Calculated properties

a-In–Ga–Zn–O with cation ratio In:Ga:Zn = 1:3:6, Zn atom (neighbours O at 1.87, 1.96 and 1.98 Å; nearest metal Zn at 2.86 Å; 1.7 Å from the defect) with the most spin in its sphere at an O vacancy (charge +1; the missing O was bonded to 1 Ga and 3 Zn; nearest metals Zn at 1.7 Å, Zn at 1.9 Å, Zn at 2.2 Å, Zn at 2.9 Å and Ga at 2.9 Å) by DFT (r2SCAN) (remark: not checked against measurements; a learned potential made the glass; the isotropic part lacks core polarization; this form is never the stable one in HSE06) => A_iso(⁶⁷Zn) 168 MHz, zinc-67 principal hyperfine parameter A of smallest magnitude 158 MHz, principal ⁶⁷Zn hyperfine coupling constant of intermediate magnitude 161 MHz, principal ⁶⁷Zn HFCC (largest in magnitude) 184 MHz